At the transition-state theory on rev-vdW-DF2//r2SCAN+rVV10 level, the reaction O-H* + Hf(NO3)4 → O-Hf(NO3)3* + HNO3 at a full inhibitor layer of acetic acid (bound by AcOH + OH* → C2H3O2* + H2O; 3.4 per nm²) on amorphous SiO2 with 4.1 OH per nm² (1.45 nm² cell, gas at 10 Pa) (remark: not checked against measurements; one patch of a glass that a learned potential made; the slab has a lower form; with estimated vibrations) shows an Arrhenius activation energy at 250 °C, relative to the adsorbed state of 1.69 eV, a log10 of the rate constant from the adsorbed state in s⁻¹ at 250 °C of -3.2, a decadic logarithm of the reverse reaction rate constant, k in s⁻¹, at 250 °C of 12.1 and a lg of the reactive collision probability at the surface at 250 °C of -11.9.